First-principles data

Within DD-RSH-CAM, Bᵢ in cristobalite-like GeSe₂ (No. 122) is found to have a nearest-neighbour B–Se distance, charge state -3 of 1.99 Å.